According to DFT (PBEsol), the (010) surface of In2GaAsP2 (Cc) (6.2 Å film) has a surface energy of 0.70 J/m2.
At the DFT (PBEsol) level, the (110) face of CoNbO₄ (C2/m) (thickness t = 7.2 Å) shows a surface energy of 0.96 J/m2.
At the RPBE level, the (0001) face of FeRu₃ (P6₃/mmc) (thickness t = 6.2 Å) (remark: doubtful: it includes the strain energy of another functional's geometry) shows a surface energy of 2.45 J/m2.
At the DFT (PBEsol) level, the (100) face of In₂AlSb₃ (I4̄m2) (thickness t = 9.1 Å) shows a surface energy of 0.49 J/m2.
At the DFT (LDA) level, the (112̄0) face of CuZn (R3̄m) (thickness t = 3.9 Å) shows a surface energy of 1.68 J/m2.
According to DFT (PBE), the (001) face of CoPtNi₂Si₄ (P2₁/m) (thickness t = 7.7 Å) has a surface energy of 1.61 J/m2.
According to DFT (PBEsol), the (010) surface of InGa2P3 (Imm2) (11.8 Å film) has a surface energy of 0.83 J/m2.
According to PET-OMat-S (machine-learned potential), the (100) face of Pt2Mo-type VNi₂ (thickness t = 5.0 Å) has a surface energy of 2.71 J/m2.
According to PET-OMat-S (machine-learned potential), the (11-20) surface of Al3BiAsSb (P3m1) (6.4 Å film) has a surface energy of 0.47 J/m2.
At the DFT (LDA) level, the (001) face of scheelite ZrGeO₄ (thickness t = 10.5 Å) (remark: doubtful: it includes the strain energy of another functional's geometry) shows a surface energy of 1.37 J/m2.
At the DFT (PBE) level, the (112̄0) face of TaCu (R3̄m) (thickness t = 9.8 Å) shows a surface energy of 1.88 J/m2.
According to DFT (PBE), the (112̄0) face of NiAl₃ (R3̄m) (thickness t = 8.6 Å) has a surface energy of 1.23 J/m2.
According to DFT (LDA), the (11-20) surface of ZrTiN2 (P-6m2) (7.6 Å film) (remark: doubtful: it includes the strain energy of another functional's geometry) has a surface energy of 2.93 J/m2.
According to r²SCAN+rVV10, the (010) face of RuNi₃N (C2/m) (thickness t = 5.9 Å) (remark: doubtful: it includes the strain energy of another functional's geometry) has a surface energy of 2.51 J/m2.
At the DFT (LDA) level, the (112̄0) face of MgCdTe₂ (R3m) (thickness t = 4.6 Å) (remark: doubtful: it includes the strain energy of another functional's geometry) shows a surface energy of 0.39 J/m2.
At the DFT (PBE) level, the (100) face of InGa₂N₃ (Cmc2₁) (thickness t = 15.0 Å) shows a surface energy of 1.51 J/m2.